First-principles data

DFT-r2SCAN run on rhombohedral Sr2P (R-3m, No. 166) finished: formation energy from the elements = -1.02 eV atom⁻¹
r2SCAN+rVV10 run on LiMg3Sb3 (P21/m) finished: formation energy from the elements = -0.33 eV atom⁻¹
DFT-r2SCAN run on monoclinic Sc3GaO4 (P21/c, No. 14) finished: formation energy from the elements = -3.20 eV atom⁻¹
DFT-r2SCAN run on trigonal MnCu4Ga (P-3m1, No. 164) finished: formation energy from the elements = 0.04 eV atom⁻¹
DFT-r2SCAN run on hexagonal K4FeTe3 (P-6m2, No. 187) finished: formation energy from the elements = -0.87 eV atom⁻¹
DFT-r2SCAN run on BaLa5Ga3 (Pnma) finished: formation energy from the elements = -0.44 eV atom⁻¹
DFT-r2SCAN run on Nb5Co3 (P4/mmm) finished: formation energy from the elements = -0.06 eV atom⁻¹
r2SCAN+rVV10 run on orthorhombic NiCuCd2Zn2 (Amm2, No. 38) finished: formation energy from the elements = -0.10 eV atom⁻¹
DFT-r2SCAN run on tetragonal La2PtO5 (P42/m, No. 84) finished: formation energy from the elements = -2.58 eV atom⁻¹
DFT-r2SCAN run on Ge3WN6 (P3m1) finished: formation energy from the elements = -0.26 eV atom⁻¹
DFT-r2SCAN run on rhombohedral zinc nitride (R-3m, No. 166) finished: formation energy from the elements = 0.08 eV atom⁻¹ [observed: Zn3N2 (Ia-3): formation enthalpy = -5.4 kcal/mol (298.15 K)]
r2SCAN+rVV10 run on RePdP2 (Pmc21) finished: formation energy from the elements = -0.32 eV atom⁻¹
DFT-r2SCAN run on tetragonal KMo4O6 (P4/mbm, No. 127), no spin finished: formation energy from the elements = -1.92 eV atom⁻¹
DFT-r2SCAN run on rhombohedral Re3B (R-3c, No. 167) finished: formation energy from the elements = 0.01 eV atom⁻¹
r2SCAN+U run on monoclinic Y2NiSiO6 (C2/c, No. 15) finished: formation energy from the elements = -3.15 eV atom⁻¹
DFT-r2SCAN run on orthorhombic MnCo3Ga2 (Cmmm, No. 65) finished: formation energy from the elements = -0.20 eV atom⁻¹
DFT-r2SCAN run on orthorhombic TcRu3 (Pmmn, No. 59) finished: formation energy from the elements = -0.07 eV atom⁻¹
DFT-r2SCAN run on tetragonal MgTa (P4/mmm, No. 123) finished: formation energy from the elements = 0.37 eV atom⁻¹
r2SCAN+U run on tetragonal CuMgO2 (I41/amd, No. 141) finished: formation energy from the elements = -1.90 eV atom⁻¹
DFT-r2SCAN run on monoclinic Zn3Sb2As4 (P21/c, No. 14) finished: formation energy from the elements = -0.18 eV atom⁻¹
DFT-r2SCAN run on triclinic Zr6NS5O21F15 (P1, No. 1) finished: formation energy from the elements = -2.60 eV atom⁻¹
DFT-r2SCAN run on tetragonal MnNb4Te4 (P4/m, No. 83) finished: formation energy from the elements = -0.50 eV atom⁻¹
DFT-r2SCAN run on rhombohedral Mg2Cr5C3 (R3m, No. 160) finished: formation energy from the elements = 0.07 eV atom⁻¹
DFT-r2SCAN run on monoclinic ScAlB2O6 (C2/c, No. 15) finished: formation energy from the elements = -3.11 eV atom⁻¹